First-principles data

crystal & space group & case & theory & remark & result & experimental value \\
\hline
HfTi2VO8 & Cm & +3% (001) biaxial strain, out-of-plane dimension fixed & DFT-PBE & doubtful & strain energy per atom 23.59 meV atom⁻¹ & - \\
ordered BeSe0.75S0.25 & P-43m & - & GFN1-xTB (tight binding) & without LO-TO splitting & highest optical phonon frequency at Γ 637 cm⁻¹ & - \\
Na3Cl2I & P-3m1 & - & DFT (LDA) & - & cell volume per atom 24 Å³ per atom & - \\
half-Heusler MgNiBi & - & at a pressure of 3 GPa & DFT-PBE & - & lattice parameter along the a axis 6.189 Å; density 8.179 g/cm³; mean nearest-neighbour (NN) spacing 2.680 Å; shortest bond length from Bi to its first coordination sphere 2.680 Å; longest Bi–neighbour distance in the first coordination sphere 2.680 Å; (V − V0)/V0 -4.099 % & MgNiBi (cubic fluorite-like, F-43m) at ambient pressure: a = 6.166 Å \\
B2 LaZn & - & under biaxial strain of -2% in the (111) plane & DFT-PBE & - & DOS near EF (about ±0.2 eV) 1.046 states/eV per atom; avg. Fermi velocity vF 4.126 10⁵ m/s; strain energy per atom 7.612 meV atom⁻¹; average in-plane stress (tensile positive) -2.269 GPa & - \\
HP3-SiS2 & - & - & DFT (LDA) & - & εs 8 & - \\
CoAl & P63/mmc & no spin & DFT (LDA) & - & DOS near EF (about ±0.4 eV) 0.930 states/eV per atom; energy relative to the ferromagnetically initialized state 7.12 meV per Co atom & - \\
ordered In0.5Ga0.5Sb & P3m1 & under biaxial strain of +1% in the (0001) plane & DFT-PBEsol & - & strain perpendicular to the (0001) plane -0.456 % & - \\
ScAsSe2Te & R3m & - & PBE+D3(BJ) & - & density 5.613 g/cm³; mean nearest-neighbour (NN) spacing 2.716 Å; lattice parameter along the a axis 3.861 Å; cell length c 27.86 Å; mean As-site bond distance (CN = 6) 2.762 Å & - \\
Li2TaNbO6 & C2/c & - & DFT-r2SCAN & doubtful: it includes the strain energy of another functional's geometry & ΔEf -2.8 eV per atom & - \\
TiWS3Se & P3m1 & - & rev-vdW-DF2 & - & ΔEf -1.0 eV per atom & - \\
ordered In0.5Ga0.5S & P-6m2 & - & PBE+D3(BJ) & - & electron band mass 0.17 mₑ & - \\
AuMnAs & P4/nmm & - & DFT-PBE & not the ground state & density 10.07 g/cm³; mean nearest-neighbour (NN) spacing 2.596 Å; lattice parameter along the a axis 3.765 Å; cell length c 7.604 Å; mean Au-site bond distance (CN = 12) 2.988 Å & - \\
RePt2Ni & P4/mmm & - & PET-OMat-S (machine-learned potential) & - & min. optical phonon freq. at Γ (imag. as negative) 72.47 cm⁻¹ & - \\
Hf2Nb3N5 & P-6m2 & - & DFT-PBEsol & doubtful: it includes the strain energy of another functional's geometry & ΔEf -1.4 eV per atom & - \\
RuPdSi2 & P21 & lattice parameters set to CoPdSi2 values & DFT-HSE06 & doubtful: the step to a band edge, which was taken from another method's bands, may not hold here & computed band gap 0.0 eV & - \\
VTiC2 & R-3m & - & DFT-PBE & - & computed band gap 0.0 eV & - \\
CuFe5Pt2 & Cmmm & - & DFT-PBE & - & ΔEf -0.1 eV per atom & - \\
ordered SnS1.5Se0.5 & Imm2 & uniaxial [100] strain of -2.4% & DFT-r2SCAN & - & strain energy per atom 3.829 meV atom⁻¹; uniaxial tensile stress (negative in compression) -2.087 GPa & - \\
HfSn3O8 & I-42m & at a pressure of 2.5 GPa & DFT-r2SCAN & - & (V − V0)/V0 -1.361 % & - \\
Sn3Si5 & C2/c & -3.6% uniaxial strain along [100] & DFT (LDA) & - & cell volume per atom 24 Å³ per atom & - \\
FeBr2 & - & isolated sheet, both in-plane lattice constants changed by +1% & DFT (LDA) & - & net magnetic moment μ 1.3 μB/atom & - \\
YSc2N3 & I4/mmm & -2.25% (110) biaxial strain, out-of-plane dimension fixed & CHGNet 0.3.0 (machine-learned potential) & - & strain energy per atom 16.45 meV atom⁻¹; average in-plane stress (tensile positive) -9.504 GPa & - \\
ilmenite CdSnO3 & - & under biaxial strain of +4.5% in the (11-20) plane & HSE06@PBE & - & computed lowest direct bandgap 2.353 eV & unstrained CdSnO3 (ilmenite, R-3): band gap 3.07 eV \\